inward diffusion of Cl at the Ti(0001) surface, 1.9 Cl atoms/nm², from its most stable site on the surface to that up to 2.15 Å deep
functional: r²SCAN+rVV10 on rescaled rev-vdW-DF2 geometries
remark: not checked against measurements; magnetic, but relaxed without spin
overall energy barrier without zero-point correction: 3.38 eV

inward diffusion of N at the Cu(110) surface, 1.8 N atoms/nm², from its most stable site on the surface to that up to 2.15 Å deep
functional: RPBE on rescaled rev-vdW-DF2 geometries
remark: the same calculation in rev-vdW-DF2 missed its lab check
overall energy barrier without zero-point correction: 0.63 eV

bare GaSb(110), etch step *Ga + *SbH2 + HCl(g) → *Ga-Cl + SbH3(g) (HCl turning SbH2 into SbH3; once the site has reacted with 2 HCl), 1.58 nm² cell
functional: r²SCAN+rVV10
remark: not checked against measurements; a better way to the gas may need less; a higher saddle may lie on the way; the saddle covers only a later part of the step
overall barrier height (greatest energy of any state above any preceding one, desorption steps included): 1.31 eV

hydroxylated wz-ZnO ((10-10)) with surface densities of 3.0 terminal OH, 3.0 bridging OH and 3.0 H2O per nm², reaction O-H* + Ta(NMe2)5 → O-Ta(NMe2)4* + HNMe2 (first ligand exchange), A = 1.34 nm² per surface cell
functional: r²SCAN+rVV10
remark: this method missed its lab check on barriers; a barrierless path may exist; the path ends above the lowest product, and the step's own rise may be far lower
overall kinetic barrier for reaction and desorption (largest cumulative climb between any state and a later one): 0.95 eV

Si0.5Ge0.5(100)-(2×1), with one F on each dimer atom, etch step (*Ge)GeF3 + F(g) → *Ge• + GeF4(g) (F• breaking the last Ge-Ge back bond; once the site has reacted with 2 F2), surface area of 1.22 nm² per cell
functional: r²SCAN+rVV10
remark: this method missed its lab check on barriers; no saddle was found; one random arrangement of the alloy; other bonds change too; semilocal DFT tends to lower or remove radicals' barriers
overall barrier height with desorption, max(E_j − E_i) for state j after state i: 0.65 eV

outward migration of atomic boron at the silicon-terminated (021) surface of ZrSi2, axes c < a < b, 1.6 B atoms/nm², from its most stable site 2.58 to 5.16 Å deep to that up to 2.58 Å deep
functional: r²SCAN+rVV10 on rescaled rev-vdW-DF2 geometries
remark: not checked against measurements; metastable, as a structure with a displaced host atom lies lower; the saddle leads to a state with a displaced host atom
overall energy barrier without zero-point correction: 0.68 eV

α-quartz SiO2(0001) with a bare, siloxane-reconstructed surface, etch step (*O)3SiF + HF(g) + HF(g) → (*O)2SiF2 + *OH + HF(g) (HF breaking the Si-O back bond, with a second HF as the proton's relay; once the site has reacted with 1 HF), simulation cell of 1.44 nm²
functional: HSE06-D3(BJ)//r²SCAN+rVV10 with a ωB97M-V cluster correction
remark: r2SCAN+rVV10 missed its lab check on barriers; a better way to the gas may need less
overall barrier height (greatest energy of any state above any preceding one, desorption steps included): 0.90 eV

hydroxylated m-ZrO2(-111), OH_br density = 4.5 nm⁻² (br = bridging), reaction O-H* + (O)2Zr(NMe2)2* → (O)3Zr(NMe2)* + HNMe2 (later ligand exchange; following O-H* + Zr(NMe2)4 → O-Zr(NMe2)3* + HNMe2 and then O-H* + O-Zr(NMe2)3* → (O)2Zr(NMe2)2* + HNMe2; the grafted Zr is bonded to four O of the surface), A = 1.33 nm² per surface cell
functional: ωB97M-V//r²SCAN+rVV10
remark: r2SCAN+rVV10 missed its lab check on barriers; may be largely strain; the path ends above the lowest product, and the step's own rise may be far lower
overall kinetic barrier for reaction and desorption (largest cumulative climb between any state and a later one): 1.90 eV

outward diffusion of O at the Co/Si-terminated CoSi(100) surface, the most weakly bound atom of an adsorbed layer of 10.3 O atoms/nm² (8 per cell), with the others left on the surface, from its most stable site up to 2.15 Å deep to that on the surface
functional: BEEF-vdW on rescaled rev-vdW-DF2 geometries
remark: not checked against measurements; the highest saddle may be that of a move along the surface; the saddle leads to a state with another adatom moved
overall energy barrier without zero-point correction: 0.27 eV

AlN(0001), with three F for every four top Al atoms, etch step *AlF2 + *N + HF(g) + H2O(g) → *AlF2-F + *N-H + H2O(g) (HF splitting its H-F bond over AlF2 and N, with H2O as the proton's relay), simulation cell of 1.00 nm²
functional: HSE06-D3(BJ)//r²SCAN+rVV10
remark: not checked against measurements; a barrierless path may exist; a higher saddle may lie on the way; a lower path may exist; other bonds change too; the polar slab has an unscreened field; the saddle covers only a later part of the step
overall barrier height (greatest energy of any state above any preceding one, desorption steps included): 3.86 eV

B diffusion into the Sc-terminated ScSi(010) surface, c < a < b setting, B at 1.7 nm⁻², most stable surface site → most stable subsurface site ≤ 2.15 Å deep
functional: RPBE on rescaled rev-vdW-DF2 geometries
remark: not checked against measurements
overall energy barrier without zero-point correction: 0.48 eV

outward diffusion of H at the Al-terminated NiAl(100) surface, the most weakly bound atom of an adsorbed layer of 10.6 H atoms/nm² (7 per cell), with the others left on the surface, from its most stable site up to 2.15 Å deep to that on the surface
functional: RPBE on rescaled rev-vdW-DF2 geometries
remark: not checked against measurements
overall energy barrier without zero-point correction: 0.09 eV

hydroxylated bixbyite In2O3(111) with 3.4 bridging OH per nm², etch step *In + *OH + HF(g) + NH3(g) → *In-F + H2O(g) + NH3(g) (HF turning OH into H2O, with NH3 as the proton's relay), simulation cell of 1.78 nm²
functional: HSE06-D3(BJ)//r²SCAN+rVV10
remark: not checked against measurements; a better way to the gas may need less; a higher saddle may lie on the way; includes a rearrangement after desorption; the barrier may be largely the molecule's release from another site; the saddle covers only a later part of the step
overall barrier height (greatest energy of any state above any preceding one, desorption steps included): 2.11 eV

ZnF2(110), ligand transfer F* + NbCl5 → Cl* + NbFCl4, which hands Cl to a top Zn atom (originally bonded to 5 F), 1.65 nm² cell
functional: RPBE//r²SCAN+rVV10
remark: r2SCAN+rVV10 missed its lab check on barriers; a higher saddle may lie on the way; a lower path may exist; a more strongly bound state lies off this path; the product has a lower form; the saddle may be that of another motion
overall barrier height with desorption, max(E_j − E_i) for state j after state i: 0.46 eV

hydroxylated anatase TiO2(001), with 4.7 terminal OH per nm², reaction O-H* + MgCp2 → O-Mg(C5H5)* + CpH (first ligand exchange), 1.28 nm² cell
functional: rev-vdW-DF2//r²SCAN+rVV10
remark: r2SCAN+rVV10 missed its lab check on barriers; the path ends above the lowest product, and the step's own rise may be far lower
overall kinetic barrier for reaction and desorption (largest cumulative climb between any state and a later one): 0.36 eV

aminated monoclinic HfO2 (001), bearing 3.8 bridging NH2 per nm² and 3.8 bridging OH per nm², etch step *Hf + *OH + HF(g) → *Hf-F + H2O(g) (HF turning OH into H2O), surface area of 1.06 nm² per cell
functional: HSE06-D3(BJ)//r²SCAN+rVV10
remark: not checked against measurements; a higher saddle may lie on the way; other bonds change too; the path doesn't form the gaseous product; the surface is metastable, as it has a lower form
overall barrier height with desorption, max(E_j − E_i) for state j after state i: 0.35 eV

outward diffusion of H at the Si-terminated hexagonal MoSi2(10-11) surface, 1.4 H atoms/nm², from its most stable site up to 2.15 Å deep to that on the surface
functional: BEEF-vdW on rescaled rev-vdW-DF2 geometries
remark: not checked against measurements
overall energy barrier without zero-point correction: 0.00 eV

GaF3(01-12) at its fivefold site, ligand transfer F* + SiCl4 → Cl* + SiFCl3, which hands Cl to a top Ga atom (originally bonded to 5 F; already with 1 Cl in place of as many F), surface area of 2.01 nm² per cell
functional: r²SCAN+rVV10
remark: this method missed its lab check on barriers; a higher saddle may lie on the way; other bonds change too; the ligand ends on another atom; the saddle covers only a later part of the step
overall barrier height with desorption, max(E_j − E_i) for state j after state i: 0.36 eV

inward diffusion of C at the ferromagnetic Co(0001) surface, 2.1 C atoms/nm², from its most stable site up to 2.15 Å deep to that 2.15 to 4.3 Å deep
functional: r²SCAN+rVV10 on rescaled rev-vdW-DF2 geometries
remark: the same calculation in rev-vdW-DF2 missed its lab check; a lower route may have been missed
overall energy barrier without zero-point correction: 1.91 eV

inward diffusion of nitrogen at the Al-terminated (110) face of γ-TiAl, indices of the four-atom cell, the most weakly bound atom of an adsorbed layer of 4.4 N atoms/nm² (3 per cell), with the others left on the surface, from its most stable site up to 2.15 Å deep to that 2.15 to 5 Å deep
functional: BEEF-vdW on rescaled rev-vdW-DF2 geometries
remark: not checked against measurements; the shallow and deep sites lie at nearly one depth
overall energy barrier without zero-point correction: 2.01 eV

O migration toward the Si/Ti-terminated (0001) face of Ti5Si3 from just beneath it, O adlayer at 4.2 at./nm² (2 at./cell), only the most weakly held atom starting below the surface, from its energetically preferred site within a depth of 2.15 Å to its preferred surface site
functional: rev-vdW-DF2
remark: not checked against measurements; the saddle leads to a state with another adatom moved
overall energy barrier without zero-point correction: 2.70 eV
barrier zero-point correction ΔZPE: -0.01 eV
rate prefactor ν at 300 °C: 6.4e+12 s⁻¹

4H-SiC(0001):H (1 H per top Si), etch step (*C)3Si• + ClF3(g) → (*C)3SiF + ClF2(g) (the dangling bond taking F from ClF3), simulation cell of 0.98 nm²
functional: r²SCAN+rVV10
remark: this method missed its lab check on barriers; a state is metallic, and so sensitive to the k-mesh; a structure isn't fully relaxed; no saddle was found; on the hexagonally stacked one of this polytype's two terraces; semilocal DFT tends to lower or remove radicals' barriers
overall barrier height (greatest energy of any state above any preceding one, desorption steps included): 0.30 eV

P in-diffusion at Co/Si-terminated CoSi2(110), 1.2 × 10¹⁴ P atoms/cm², from the preferred adsorption site to the preferred site up to 2.15 Å below the surface
functional: RPBE on rescaled rev-vdW-DF2 geometries
remark: not checked against measurements; the saddle leads to a state with a displaced host atom
overall energy barrier without zero-point correction: 3.41 eV

(100) HfF4, ligand transfer F* + Ga(CH3)3 → CH3* + GaF(CH3)2, which hands CH3 to a top Hf atom (originally bonded to 6 F), surface area of 1.52 nm² per cell
functional: RPBE//r²SCAN+rVV10
remark: r2SCAN+rVV10 missed its lab check on barriers; a lower path may exist; a more strongly bound state lies off this path
overall barrier height with desorption, max(E_j − E_i) for state j after state i: 1.03 eV

chlorinated α-Al2O3(0001) carrying 5.1 terminal Cl and 5.1 μ-OH groups per nm², reaction O-H* + ZrCl4 → O-ZrCl3* + HCl (first ligand exchange), in-plane supercell area of 1.37 nm²
functional: RPBE//r²SCAN+rVV10
remark: r2SCAN+rVV10 missed its lab check on barriers; includes a rearrangement after desorption
overall kinetic barrier (largest E_later − E_earlier over all pairs of states, counting desorption): 3.91 eV

Cl-covered W(110) (0.9 Cl atoms per nm² on the terrace), etch step *WO + *Cl → WOCl(g) (the W is an adatom, and takes Cl from the terrace), surface area of 1.13 nm² per cell
functional: RPBE//r²SCAN+rVV10
remark: not checked against measurements; a higher saddle may lie on the way; the open-shell product is less sure; the saddle may be that of another motion
overall barrier height with desorption, max(E_j − E_i) for state j after state i: 5.30 eV

O diffusing outward at the Si/Ti-terminated (131) surface of TiSi2 in the C54 structure, axes a < b < c, the most weakly bound atom of an adsorbed layer of 5.4 O atoms/nm² (4 per cell), with the others left on the surface, from its most stable site 2.15 to 4.3 Å deep to that up to 2.15 Å deep
functional: rev-vdW-DF2
remark: not checked against measurements
overall energy barrier without zero-point correction: 0.05 eV
barrier zero-point correction ΔZPE: -0.02 eV
rate prefactor ν at 300 °C: 5.4e+12 s⁻¹

F diffusion into the Al-terminated RuAl(100) surface, 7 F adatoms per cell (9.8 per nm²), the least tightly bound one going from its lowest-energy adsorbed state to its lowest-energy absorbed state up to 2.15 Å deep, the rest staying on the surface
functional: r²SCAN+rVV10 on rescaled rev-vdW-DF2 geometries
remark: not checked against measurements; the saddle leads to a state with another adatom moved
overall energy barrier without zero-point correction: 2.57 eV

Ge(111), with one H on each top Ge atom, etch step (*Ge)SiCl3 + H(g) → *Ge• + SiHCl3(g) (H• breaking the last Si-Ge back bond, from the Si side), 1.25 nm² cell
functional: RPBE//r²SCAN+rVV10
remark: r2SCAN+rVV10 missed its lab check on barriers; no saddle was found; semilocal DFT tends to lower or remove radicals' barriers
overall barrier height with desorption, max(E_j − E_i) for state j after state i: 0.00 eV

C diffusion into the stepped Ru(10-15) surface, 1.0 × 10¹⁴ C atoms/cm², from the preferred adsorption site to the preferred site up to 2.15 Å below the surface
functional: rev-vdW-DF2
remark: this method missed its lab check; a lower route may have been missed
overall energy barrier without zero-point correction: 0.94 eV
barrier zero-point correction ΔZPE: -0.01 eV
rate prefactor ν at 300 °C: 5.9e+12 s⁻¹

(10-10) face of beta-Si3N4 carrying 4.5 NH2 and 4.5 NH groups per square nanometer, etch step (*N)3Si(NH2) + HF(g) + H2O(g) → (*N)3SiF + H2O(g) + NH3(g) (HF replacing NH2, with H2O as the proton's relay), simulation cell of 1.32 nm²
functional: HSE06-D3(BJ)//r²SCAN+rVV10 with a ωB97M-V cluster correction
remark: r2SCAN+rVV10 missed its lab check on barriers; a better way to the gas may need less
overall barrier height (greatest energy of any state above any preceding one, desorption steps included): 1.04 eV

outward migration of fluorine at the Mo(321) stepped surface, F adlayer at 10.8 at./nm² (6 at./cell), only the most weakly held atom starting below the surface, from its energetically preferred site within a depth of 2.15 Å to its preferred surface site
functional: r²SCAN+rVV10 on rescaled rev-vdW-DF2 geometries
remark: not checked against measurements; a lower route may have been missed
overall energy barrier without zero-point correction: 0.34 eV